DFT results

Q: What does HSE06 on r2SCAN geometries give for a Zn atom (bonded to 4 O at 1.86 to 2.12 Å) in a-InGaZnO4 obtained at a quenching rate of 3 K ps⁻¹ (pristine, quenched model 1) (remark: such values missed their lab check; a learned potential made the glass)?
A: The ⁶⁷Zn C_Q is 33.2 MHz.